r2SCAN on r2SCAN+rVV10 geometries run on hydroxylated monoclinic HfO2(-111), with 2.3 terminal OH and 2.3 bridging OH per nm², Hf atom (bonded to 4 O, and to 2 O of the surface) of intact adsorbed Hf(OtBu)4, coverage 0.57 per nm² finished: Hf Bader charge (ground state) = 2.64 e, q_Bader(Hf) with the core hole (hole charge included) = 2.77 e, Bader electron gain ΔN of the adsorbate in response to core ionization (overestimates the transferred charge) = 0.26